DFT results

La2In (space group Cmcm) / DFT (r2SCAN) / mean Bader charge (La) 0.71 e / mean Bader charge (In) -1.42 e
Sr3RhZn (space group Pmmn) / DFT (r2SCAN) / nearest neighbours (Rh–Zn) 2.45 Å / nearest neighbours (Sr–Rh) 3.10 Å